DFT results

freestanding ZnO thin film with (0001) orientation and 7 cation layers derived from the wurtzite structure (P63mc), 2×2 cell, with 2 × (OH⁻ added on the positive face and H⁺ added on the negative face), doped with 1 Ga for Zn and 1 N for O per 36 Å² cell, dopants in the outermost cation layer at the polarization's negative face | one-shot HSE06 on r2SCAN+rVV10 orbitals and geometries (remark: not checked against measurements) | solution energy (taking up β-Ga2O3 and NH3 and giving off wurtzite ZnO and H2O): -0.008 eV per Ga
HfSiO4 (I41/amd), B on Si's site next to F on O's site, charge 0, atom: B with 3 O at 1.39 to 1.40 Å, part of the defect | r2SCAN | Bader charge of B (ground state): 2.37 e
an extra La atom in borosilicate glass with four B to 15 Si, charge 0, mean over cells' lowest sites | DD-PBE0 on r2SCAN geometries (remark: not checked against measurements; the glass is a bond-switching model; charge or spin leaves the guest in some cells) | solution energy (against a free La atom): -3.10 eV
HCOOH* → HCOO* + H* on Ru(0001) precovered with 2.9 PF$_3$/nm², simulation cell of 1.02 nm² in the surface plane | harmonic transition-state theory on RPBE//rev-vdW-DF2 (remark: any barrier to entering the layer is left out) | log10 of the reaction probability per collision from the gas (300 °C, if the layer doesn't block it): -4.6
otherwise H-terminated Si(110), band of the wag of SiH2 bonded to C and Ge (mixed with the rock of CH3 bonded to Si; Si-C stretch of CH3 bonded to Si; one mode per cell) at the reacting site after the step SiH3CH3(g) → SiH2CH3* + H* (at two bonded surface atoms (bare Ge and bare Ge)), lateral cell size 1.3 nm² | PBEsol (remark: not checked against measurements; the product may have lower forms; rough, from few k-points) | infrared intensity (per cell, summed over both in-plane directions): 16 km/mol
SiI$_2$N(CH$_3$)$_2$* dissociation into N(CH$_3$)$_2$* and SiI$_2$* on the Si/Ti-terminated Ti$_5$Si$_3$(0001) surface | harmonic transition-state theory on RPBE//rev-vdW-DF2 (remark: the program warned about an electronic state) | log10 of the forward rate constant in s⁻¹ (200 °C): 1.5 | log10 of the forward rate constant in s⁻¹ (300 °C): 3.7 | log10 of the forward rate constant in s⁻¹ (400 °C): 5.2 | log10 of the backward rate constant in s⁻¹ (300 °C, per site at unit coverages): 2.6
O diffusion toward the bulk at the Si/Ti-terminated (131) face of TiSi$_2$ in the C54 phase, axes a < b < c, the most weakly bound atom of an adsorbed layer of 5.4 O atoms/nm² (4 per cell), with the others left on the surface, from its most stable site on the surface to that up to 2.15 Å deep | BEEF-vdW + harmonic transition-state theory on rescaled rev-vdW-DF2 geometries and vibrations (remark: not checked against measurements; a lower route may have been missed; the saddle leads to a state with another adatom moved) | log10 of the rate constant in s⁻¹ (200 °C): -7.2 | log10 of the rate constant in s⁻¹ (300 °C): -3.7 | log10 of the rate constant in s⁻¹ (400 °C): -1.2
saddle point for the gas-phase W(NH$_2$)Cl$_4$ + NH$_3$ → W(NH$_2$)$_2$Cl$_3$ + HCl protonolysis reaction, on the S = 1/2 spin surface | ωB97X-D3(BJ) | W-Cl distance (breaking bond): 3.09 Å | W-Cl Mayer bond order (breaking bond): 0.24 | H-N distance (breaking bond): 1.74 Å | H-N Mayer bond order (breaking bond): 0.11 | W-N distance (forming bond): 2.01 Å | W-N Mayer bond order (forming bond): 0.98
A-La$_2$O$_3$, antimony on the lanthanum site, net magnetization 1 μB (q = -1), 0 μB (q = -2), metastable geometry for q = -1 | HSE06 + one-dimensional multiphonon theory (remark: one charge is never the lowest (negative U); depends on where the coupling is taken; such values missed their lab check badly, and real capture can be far faster) | direct multiphonon capture cross-section at 300 K (electron capture at charge -1): 3.5e-18 cm² | direct multiphonon capture cross-section at 150 K (electron capture at charge -1): 1.9e-19 cm² | direct multiphonon capture cross-section at 450 K (electron capture at charge -1): 2e-17 cm² | direct multiphonon capture coefficient at 300 K (electron capture at charge -1): 4e-11 cm³/s | activation energy of the capture cross-section near 300 K (electron capture at charge -1): 0.12 eV
reconstructed bare β-Si$_3$N$_4$(0001), recoil ejection of Si from the surface, kick 50° from the outward normal at a random open azimuth to the Si atom, which has 3 Si-N bonds to the surface and lies 0.66 Å below the highest atom, 1.50 nm² cell at 0 K, one trajectory after a recoil of 22.33 eV, the departing fragment being the kicked atoms with any ligands that hung on them, less any that have broken away | r2SCAN molecular dynamics | rise of the departing fragment (at 6.87 fs): 0.53 Å | rise of the departing fragment (at 13.76 fs): 1.07 Å | rise of the departing fragment (at 19.99 fs): 1.55 Å | rise of the departing fragment (at 26.7 fs): 2.04 Å | rise of the departing fragment (at 34.34 fs): 2.51 Å | rise of the departing fragment (at 45.14 fs): 3.02 Å
interstitially incorporated N$_2$ molecule in amorphous-phase Ga$_2$O$_3$, averaged over void-adjacent sites | HSE06 + transition-state theory with r2SCAN prefactors (remark: a learned potential made the glass; not checked against measurements; a lower hop is often missed; one hop doesn't show how mobile it is) | log10 of the lowest-barrier hop's rate per second (charge 0, N2 moves to another place, at 100 °C): -27.4 | log10 of the lowest-barrier hop's rate per second (charge 0, N2 moves to another place, at 250 °C): -16.1 | log10 of the lowest-barrier hop's rate per second (charge 0, N2 moves to another place, at 400 °C): -9.8
O diffusion into the Co/Si-terminated CoSi$_2$(110) surface, 9.9 oxygen adatoms per square nanometer (8 per cell), all left on the surface but the most weakly bound, which moves from its best buried site no deeper than 2.15 Å to its best site 2.15 to 4.3 Å deep | r2SCAN+rVV10 + harmonic transition-state theory on rescaled rev-vdW-DF2 geometries and vibrations (remark: not checked against measurements; metastable, as a structure with a displaced host atom lies lower) | log10 of the rate constant in s⁻¹ (200 °C): -11.2 | log10 of the rate constant in s⁻¹ (300 °C): -6.9 | log10 of the rate constant in s⁻¹ (400 °C): -3.9